Calculated properties

thermal ALD of Ru on Ru(0001) from [RuCl2(CO)3]2, then chd (doses: 10 Pa for 2 s then 100 Pa for 10 s, with 5 s purges, chd: 1,3-cyclohexadiene) was studied in a mean-field microkinetic model on optB88-vdW//rev-vdW-DF2 (worse than guessing on published processes) (remark: this model missed its lab check; the model has no sink for the precursor's carbon, so any that stays limits growth; no growth of Ru, with solid C favoured; that may be false, as this functional puts deposition too far uphill; a gap in growth may be false, as a full layer can jam in the model), where its net Ru growth per cycle (400 °C) equals 0.013 atoms/nm².
thermal ALD of RuSi on Ru/Si-terminated CsCl-type RuSi(110) from Ru(dmbd)(CO)3, then Si2H6 (doses: 10 Pa for 2 s then 100 Pa for 10 s, with 5 s purges, dmbd: 2,3-dimethylbutadiene) was studied in a mean-field microkinetic model on r²SCAN+rVV10//rev-vdW-DF2 (worse than guessing on published processes) (remark: this model missed its lab check; growth from the precursor alone may be false; the model has no sink for the precursor's carbon, so any that stays limits growth; no growth of RuSi, with solid SiC favoured; that may be false, as this functional puts deposition too far uphill), where its net Ru growth per cycle (100 °C) equals 0.00 atoms/nm², its net Si growth per cycle (100 °C) equals 0.00 atoms/nm², its net Ru growth per cycle (200 °C) equals 0.00 atoms/nm² and its net Si growth per cycle (200 °C) equals 0.00 atoms/nm².